Relaxed structures from a DFT study of interstitial O at the perfect basal screw dislocation in GaN (P63mc)

They can include metastable forms and reference structures, such as a clean host or a free molecule. Learned potentials proposed many of the starting structures, and made any amorphous part.

The defect in the perfect supercell (Ga288N288O), relaxed in r2SCAN:
577
Lattice="16.5425 -15.5511 0 16.5425 15.5511 0 0 0 12.7345" pbc="T T T"
N 12.866 -8.418 -0.001
N 23.895 -8.416 -0.001
Ga 9.189 -7.779 0.001
Ga 14.704 -7.78 0
N 9.19 -5.826 0
N 14.705 -5.828 0
N 25.73 -5.827 0.002
Ga 7.351 -5.185 0.002
Ga 12.867 -5.189 0
Ga 23.893 -5.187 0.001
N 7.353 -3.232 0.003
N 12.869 -3.236 0
N 18.38 -3.236 -0.001
N 23.89 -3.234 0.001
N 29.393 -3.239 0.002
Ga 3.666 -2.562 0.004
Ga 9.193 -2.596 0
Ga 14.706 -2.598 0
Ga 20.217 -2.596 0
Ga 25.727 -2.597 0.002
N 9.202 -0.643 0
N 14.709 -0.645 0
N 20.218 -0.643 0.001
N 25.725 -0.643 0.001
Ga 7.364 -0.004 0
Ga 12.872 -0.006 0
Ga 18.381 -0.005 0.001
Ga 23.889 -0.004 0.001
N 12.87 1.947 0
N 18.381 1.948 0.002
N 23.892 1.949 0.001
Ga 14.707 2.586 0.001
Ga 20.218 2.588 0.001
Ga 25.729 2.588 0.001
N 14.706 4.539 0.002
N 20.218 4.541 0.002
N 25.731 4.542 0
Ga 7.356 5.182 -0.001
Ga 12.866 5.174 0.001
Ga 18.381 5.18 0.003
Ga 23.893 5.181 0.002
N 12.861 7.126 0.002
N 18.38 7.133 0.006
N 23.894 7.135 0.002
Ga 9.19 7.771 0
Ga 14.699 7.757 -0.001
Ga 20.217 7.776 0.005
N 20.213 9.732 0.005
Ga 12.858 10.358 0.003
Ga 18.376 10.372 0.014
N 18.358 12.339 0.042
Ga 14.689 12.943 0.01
O 1.85 -0.547 1.344
N 15.618 -13.601 1.579
Ga 17.476 -13.002 1.571
N 11.946 -11.011 1.59
N 17.467 -11.036 1.58
Ga 15.63 -10.381 1.587
Ga 21.143 -10.367 1.591
N 10.109 -8.418 1.592
N 15.626 -8.426 1.589
N 21.139 -8.416 1.59
Ga 11.947 -7.78 1.591
Ga 17.462 -7.782 1.588
Ga 22.976 -7.778 1.591
N 6.429 -5.822 1.593
N 11.947 -5.828 1.591
N 17.462 -5.829 1.59
N 22.974 -5.826 1.592
Ga 10.109 -5.188 1.592
Ga 15.624 -5.189 1.591
Ga 21.136 -5.189 1.591
Ga 26.647 -5.19 1.594
N 4.587 -3.219 1.593
N 10.112 -3.236 1.591
N 15.625 -3.237 1.591
N 21.135 -3.236 1.592
N 26.642 -3.237 1.595
Ga 6.43 -2.589 1.592
Ga 11.95 -2.598 1.591
Ga 17.462 -2.597 1.591
Ga 22.972 -2.596 1.593
Ga 28.479 -2.601 1.598
N 6.436 -0.637 1.591
N 11.954 -0.645 1.591
N 17.463 -0.644 1.592
N 22.972 -0.643 1.593
N 28.476 -0.645 1.595
Ga 4.579 -0.009 1.588
Ga 10.117 -0.006 1.591
Ga 15.627 -0.006 1.592
Ga 21.135 -0.004 1.592
Ga 26.64 -0.005 1.593
Ga 32.033 0.017 1.616
N 10.113 1.948 1.59
N 15.626 1.947 1.592
N 21.137 1.949 1.593
N 26.648 1.949 1.592
N 4.592 1.95 1.582
Ga 6.436 2.583 1.588
Ga 11.951 2.584 1.591
Ga 17.463 2.587 1.593
Ga 22.974 2.588 1.593
Ga 28.486 2.587 1.591
N 6.436 4.539 1.588
N 11.948 4.537 1.592
N 17.463 4.54 1.595
N 22.975 4.541 1.593
Ga 10.111 5.178 1.591
Ga 15.624 5.176 1.594
Ga 21.138 5.18 1.593
Ga 26.65 5.18 1.592
N 10.107 7.13 1.592
N 15.621 7.129 1.596
N 21.137 7.132 1.593
Ga 11.945 7.766 1.594
Ga 17.46 7.768 1.598
Ga 22.974 7.775 1.593
N 11.942 9.719 1.596
N 17.453 9.724 1.606
Ga 15.59 10.314 1.601
Ga 21.133 10.375 1.595
N 15.546 12.244 1.605
Ga 17.387 12.823 1.671
N 17.116 14.699 2.031
N 18.376 -13.623 3.184
Ga 14.702 -12.965 3.185
N 14.705 -11.014 3.179
N 20.219 -11.017 3.178
Ga 12.866 -10.373 3.181
Ga 18.38 -10.382 3.173
N 12.867 -8.421 3.182
N 18.38 -8.426 3.178
N 23.894 -8.419 3.182
Ga 9.189 -7.779 3.184
Ga 14.706 -7.784 3.18
Ga 20.217 -7.781 3.181
N 9.19 -5.827 3.183
N 14.705 -5.83 3.181
N 20.217 -5.828 3.182
N 25.729 -5.828 3.186
Ga 7.351 -5.186 3.185
Ga 12.867 -5.19 3.182
Ga 18.38 -5.189 3.181
Ga 23.892 -5.188 3.184
N 7.352 -3.234 3.183
N 12.869 -3.237 3.182
N 18.38 -3.236 3.183
N 23.889 -3.235 3.185
N 29.382 -3.245 3.196
Ga 3.675 -2.594 3.195
Ga 9.191 -2.597 3.183
Ga 14.706 -2.598 3.182
Ga 20.217 -2.597 3.183
Ga 25.726 -2.597 3.187
N 31.179 -0.655 3.225
N 3.714 -0.645 3.235
N 9.197 -0.644 3.182
N 14.709 -0.645 3.183
N 20.218 -0.644 3.184
N 25.724 -0.644 3.187
Ga 7.358 -0.006 3.18
Ga 12.872 -0.006 3.182
Ga 18.381 -0.005 3.184
Ga 23.888 -0.004 3.185
Ga 29.365 -0.007 3.206
N 7.356 1.949 3.18
N 12.87 1.947 3.183
N 18.382 1.948 3.185
N 23.892 1.949 3.185
N 29.403 1.949 3.184
Ga 3.678 2.578 3.179
Ga 9.194 2.586 3.181
Ga 14.707 2.585 3.184
Ga 20.219 2.588 3.185
Ga 25.729 2.588 3.184
N 9.192 4.539 3.183
N 14.705 4.538 3.186
N 20.22 4.54 3.186
N 25.731 4.541 3.183
Ga 7.355 5.178 3.18
Ga 12.866 5.173 3.185
Ga 18.381 5.178 3.187
Ga 23.893 5.18 3.184
N 12.86 7.125 3.187
N 18.381 7.131 3.19
N 23.894 7.134 3.184
Ga 9.189 7.77 3.184
Ga 14.699 7.755 3.195
Ga 20.223 7.766 3.187
N 14.689 9.702 3.205
N 20.227 9.716 3.189
Ga 18.387 10.335 3.209
Ga 12.855 10.355 3.192
N 18.392 12.276 3.23
Ga 14.675 12.942 3.199
Ga 1.864 -0.011 3.32
N 15.622 -13.611 4.772
Ga 17.458 -12.967 4.774
N 11.946 -11.01 4.774
N 17.461 -11.014 4.769
Ga 15.623 -10.374 4.772
Ga 21.139 -10.373 4.769
N 10.109 -8.419 4.775
N 15.624 -8.421 4.772
N 21.137 -8.42 4.771
Ga 11.947 -7.781 4.774
Ga 17.462 -7.783 4.769
Ga 22.975 -7.78 4.773
N 6.436 -5.828 4.778
N 11.948 -5.829 4.774
N 17.462 -5.829 4.772
N 22.973 -5.827 4.775
Ga 10.11 -5.189 4.774
Ga 15.624 -5.19 4.773
Ga 21.136 -5.188 4.774
Ga 26.646 -5.19 4.779
N 4.602 -3.24 4.786
N 10.112 -3.236 4.773
N 15.625 -3.237 4.774
N 21.135 -3.235 4.775
N 26.639 -3.238 4.781
Ga 6.438 -2.598 4.779
Ga 11.95 -2.598 4.774
Ga 17.462 -2.597 4.774
Ga 22.972 -2.596 4.777
Ga 28.474 -2.6 4.787
N 6.459 -0.645 4.783
N 11.955 -0.645 4.773
N 17.464 -0.644 4.775
N 22.971 -0.643 4.777
N 28.461 -0.647 4.795
Ga 4.627 -0.006 4.798
Ga 10.118 -0.006 4.771
Ga 15.627 -0.006 4.774
Ga 21.135 -0.004 4.776
Ga 26.632 -0.004 4.785
Ga 32.162 -0.019 4.787
N 10.115 1.948 4.772
N 15.626 1.947 4.775
N 21.137 1.949 4.777
N 26.646 1.95 4.777
N 4.603 1.951 4.774
Ga 6.44 2.589 4.772
Ga 11.952 2.585 4.774
Ga 17.464 2.586 4.777
Ga 22.974 2.588 4.777
Ga 28.485 2.588 4.777
N 6.436 4.542 4.772
N 11.949 4.538 4.777
N 17.464 4.538 4.779
N 22.976 4.54 4.777
Ga 10.111 5.178 4.774
Ga 15.625 5.173 4.779
Ga 21.138 5.178 4.778
Ga 26.65 5.18 4.775
N 10.107 7.131 4.776
N 15.622 7.123 4.784
N 21.139 7.13 4.78
Ga 11.945 7.767 4.779
Ga 17.459 7.761 4.785
Ga 22.977 7.771 4.778
N 11.939 9.719 4.784
N 17.456 9.71 4.795
Ga 15.62 10.356 4.784
Ga 21.141 10.361 4.782
N 15.618 12.311 4.783
Ga 17.461 12.948 4.804
N 0.915 -0.655 4.883
N 18.388 -13.597 6.366
Ga 14.702 -12.968 6.363
N 14.704 -11.014 6.363
N 20.22 -11.006 6.362
Ga 12.866 -10.373 6.365
Ga 18.382 -10.37 6.359
N 12.866 -8.42 6.366
N 18.38 -8.417 6.362
N 23.895 -8.417 6.365
Ga 9.191 -7.781 6.367
Ga 14.704 -7.78 6.363
Ga 20.219 -7.779 6.362
N 9.193 -5.828 6.367
N 14.705 -5.828 6.364
N 20.217 -5.826 6.365
N 25.728 -5.827 6.371
Ga 7.355 -5.189 6.369
Ga 12.867 -5.19 6.365
Ga 18.38 -5.188 6.364
Ga 23.891 -5.188 6.368
N 7.36 -3.237 6.369
N 12.87 -3.237 6.365
N 18.379 -3.235 6.366
N 23.888 -3.235 6.369
N 29.403 -3.237 6.374
Ga 3.681 -2.599 6.375
Ga 9.197 -2.598 6.367
Ga 14.707 -2.598 6.365
Ga 20.216 -2.596 6.367
Ga 25.724 -2.597 6.372
N 3.689 -0.644 6.379
N 9.209 -0.644 6.366
N 14.711 -0.645 6.365
N 20.217 -0.643 6.368
N 25.72 -0.644 6.375
N 31.234 -0.646 6.381
Ga 1.851 -0.001 6.413
Ga 7.375 -0.003 6.365
Ga 12.876 -0.006 6.363
Ga 18.381 -0.005 6.368
Ga 23.886 -0.004 6.371
Ga 29.399 -0.007 6.374
N 12.872 1.947 6.365
N 18.381 1.948 6.369
N 23.891 1.949 6.369
N 29.405 1.947 6.367
N 7.362 1.951 6.362
Ga 3.683 2.593 6.361
Ga 9.199 2.589 6.364
Ga 14.709 2.585 6.368
Ga 20.218 2.587 6.369
Ga 25.729 2.589 6.369
N 9.194 4.542 6.366
N 14.706 4.537 6.371
N 20.22 4.539 6.37
N 25.732 4.541 6.367
Ga 7.356 5.181 6.363
Ga 12.869 5.178 6.368
Ga 18.382 5.177 6.372
Ga 23.894 5.18 6.369
N 12.866 7.13 6.37
N 18.382 7.128 6.376
N 23.895 7.132 6.369
Ga 9.19 7.771 6.368
Ga 14.704 7.769 6.373
Ga 20.22 7.769 6.372
N 14.701 9.722 6.377
N 20.221 9.72 6.374
Ga 12.863 10.361 6.372
Ga 18.382 10.357 6.381
N 18.386 12.306 6.392
Ga 14.7 12.953 6.376
Ga 17.461 -12.953 7.947
Ga 4.62 0 7.948
N 4.608 1.955 7.949
N 15.625 -13.601 7.956
N 11.946 -11.011 7.957
N 17.461 -11.003 7.951
Ga 15.621 -10.369 7.953
Ga 21.143 -10.365 7.951
N 10.109 -8.419 7.959
N 15.623 -8.417 7.956
N 21.139 -8.414 7.954
Ga 11.947 -7.78 7.957
Ga 17.46 -7.776 7.952
Ga 22.977 -7.777 7.956
N 6.435 -5.828 7.961
N 11.95 -5.828 7.958
N 17.461 -5.824 7.956
N 22.973 -5.825 7.959
Ga 10.112 -5.19 7.959
Ga 15.623 -5.187 7.956
Ga 21.136 -5.186 7.957
Ga 26.649 -5.188 7.961
N 4.602 -3.235 7.966
N 10.116 -3.238 7.957
N 15.624 -3.235 7.958
N 21.134 -3.234 7.959
N 26.647 -3.235 7.962
Ga 6.441 -2.597 7.96
Ga 11.953 -2.598 7.957
Ga 17.462 -2.597 7.958
Ga 22.971 -2.596 7.96
Ga 28.485 -2.597 7.965
N 0.911 -0.65 7.974
N 6.455 -0.642 7.954
N 11.965 -0.646 7.955
N 17.464 -0.644 7.959
N 22.969 -0.643 7.962
N 28.482 -0.644 7.966
Ga 10.133 -0.004 7.951
Ga 15.627 -0.006 7.959
Ga 21.133 -0.004 7.961
Ga 26.645 -0.005 7.963
Ga 32.16 -0.006 7.964
N 10.121 1.95 7.953
N 15.626 1.947 7.96
N 21.136 1.949 7.961
N 26.648 1.949 7.96
Ga 6.445 2.593 7.952
Ga 11.956 2.588 7.957
Ga 17.463 2.586 7.961
Ga 22.973 2.589 7.961
Ga 28.486 2.587 7.958
N 6.438 4.545 7.955
N 11.952 4.541 7.96
N 17.463 4.539 7.963
N 22.975 4.541 7.961
Ga 10.115 5.181 7.957
Ga 15.625 5.178 7.962
Ga 21.137 5.179 7.962
Ga 26.65 5.179 7.959
N 10.11 7.133 7.959
N 15.624 7.131 7.964
N 21.138 7.132 7.964
Ga 11.948 7.771 7.962
Ga 17.462 7.77 7.967
Ga 22.976 7.771 7.961
N 11.945 9.724 7.964
N 17.46 9.723 7.973
Ga 15.622 10.362 7.967
Ga 21.14 10.363 7.965
N 15.622 12.316 7.969
Ga 17.462 12.948 7.976
N 18.39 -13.592 9.534
Ga 14.699 -12.961 9.543
N 14.702 -11.008 9.545
N 20.221 -10.998 9.543
Ga 12.863 -10.371 9.548
Ga 18.385 -10.355 9.536
N 12.866 -8.418 9.55
N 18.382 -8.407 9.544
N 23.896 -8.414 9.548
Ga 14.703 -7.776 9.547
Ga 20.221 -7.772 9.545
N 14.705 -5.825 9.549
N 20.218 -5.822 9.549
Ga 12.867 -5.188 9.55
Ga 18.379 -5.187 9.549
N 7.361 -3.238 9.55
Ga 9.199 -2.599 9.549
N 3.694 -0.633 9.533
N 9.225 -0.646 9.54
Ga 1.851 0.004 9.509
Ga 7.401 -0.001 9.527
N 7.371 1.954 9.539
Ga 3.688 2.602 9.535
Ga 9.206 2.591 9.545
N 9.197 4.544 9.548
Ga 7.361 5.186 9.544
Ga 9.19 -7.78 9.552
N 9.193 -5.828 9.551
N 25.73 -5.826 9.552
Ga 7.354 -5.189 9.552
Ga 23.892 -5.187 9.55
N 12.869 -3.236 9.55
N 18.379 -3.235 9.55
N 23.89 -3.234 9.551
N 29.406 -3.235 9.556
Ga 3.683 -2.592 9.556
Ga 14.707 -2.597 9.55
Ga 20.216 -2.596 9.551
Ga 25.727 -2.596 9.553
N 14.71 -0.645 9.551
N 20.217 -0.643 9.552
N 25.724 -0.643 9.552
N 31.244 -0.64 9.56
Ga 12.874 -0.006 9.55
Ga 18.38 -0.005 9.552
Ga 23.888 -0.003 9.552
Ga 29.404 -0.005 9.554
N 12.871 1.947 9.55
N 18.381 1.948 9.553
N 23.892 1.95 9.552
N 29.406 1.949 9.55
Ga 14.708 2.586 9.552
Ga 20.218 2.588 9.553
Ga 25.729 2.589 9.551
N 14.706 4.539 9.553
N 20.219 4.541 9.554
N 25.731 4.541 9.551
Ga 12.869 5.179 9.552
Ga 18.381 5.18 9.555
Ga 23.893 5.181 9.553
N 12.867 7.132 9.553
N 18.381 7.133 9.559
N 23.895 7.133 9.554
Ga 9.191 7.773 9.55
Ga 14.705 7.771 9.555
Ga 20.219 7.773 9.555
N 14.703 9.725 9.558
N 20.219 9.725 9.556
Ga 12.864 10.362 9.556
Ga 18.382 10.366 9.563
N 18.384 12.32 9.573
Ga 14.702 12.956 9.56
N 15.627 -13.592 11.136
Ga 17.453 -12.918 11.102
N 11.946 -11.01 11.141
N 17.457 -10.98 11.125
Ga 15.617 -10.359 11.135
Ga 21.148 -10.359 11.131
N 10.109 -8.418 11.144
N 15.621 -8.411 11.139
N 21.14 -8.409 11.137
Ga 11.947 -7.779 11.142
Ga 17.462 -7.779 11.139
Ga 22.979 -7.776 11.14
N 6.433 -5.824 11.145
N 11.948 -5.827 11.142
N 17.462 -5.826 11.141
N 22.975 -5.824 11.143
Ga 10.11 -5.188 11.143
Ga 15.623 -5.189 11.142
Ga 21.136 -5.187 11.142
Ga 26.647 -5.188 11.144
N 4.595 -3.232 11.149
N 10.113 -3.236 11.143
N 15.624 -3.236 11.142
N 21.135 -3.234 11.143
N 26.643 -3.236 11.144
Ga 6.44 -2.598 11.141
Ga 11.951 -2.597 11.143
Ga 17.461 -2.597 11.142
Ga 22.972 -2.596 11.143
Ga 28.48 -2.598 11.145
N 0.92 -0.635 11.103
N 6.509 -0.647 11.11
N 11.957 -0.644 11.143
N 17.463 -0.644 11.143
N 22.971 -0.643 11.144
N 28.475 -0.645 11.14
Ga 4.707 0.017 11.066
Ga 10.12 -0.005 11.142
Ga 15.626 -0.006 11.143
Ga 21.135 -0.004 11.144
Ga 26.641 -0.004 11.143
Ga 32.163 0.007 11.148
N 10.115 1.949 11.14
N 15.626 1.948 11.143
N 21.136 1.949 11.144
N 26.648 1.949 11.143
N 4.624 1.97 11.115
Ga 6.459 2.602 11.13
Ga 11.953 2.586 11.142
Ga 17.463 2.587 11.144
Ga 22.973 2.589 11.144
Ga 28.485 2.589 11.141
N 11.95 4.539 11.142
N 17.463 4.539 11.146
N 22.975 4.542 11.145
N 6.443 4.551 11.136
Ga 10.113 5.18 11.142
Ga 15.626 5.176 11.144
Ga 21.137 5.182 11.146
Ga 26.65 5.18 11.143
N 10.108 7.133 11.143
N 15.625 7.128 11.144
N 21.137 7.135 11.148
Ga 11.946 7.77 11.144
Ga 17.461 7.773 11.15
Ga 22.975 7.774 11.145
N 11.942 9.722 11.144
Ga 21.137 10.369 11.148
N 17.46 9.729 11.155
Ga 15.621 10.362 11.151
N 15.621 12.32 11.154
Ga 17.46 12.957 11.166
Ga 2.059 0.128 12.418
N 3.832 -0.618 12.623
N 18.408 -13.534 12.667
Ga 14.699 -12.955 12.723
N 14.704 -11.006 12.727
N 20.232 -10.988 12.725
Ga 12.864 -10.37 12.733
Ga 18.384 -10.374 12.728
N 18.381 -8.42 12.731
Ga 20.219 -7.78 12.732
N 20.218 -5.827 12.733
Ga 18.38 -5.188 12.733
N 31.223 -0.648 12.725
Ga 29.385 -0.006 12.729
N 29.405 1.948 12.732
N 7.357 1.951 12.729
Ga 3.716 2.622 12.715
Ga 9.196 2.587 12.733
N 9.193 4.54 12.733
N 14.691 9.705 12.729
